First-principles data

When Ga₄Ba₂TeSe₇ (#6) is calculated with r²SCAN, the m_e* is 0.37 m_e.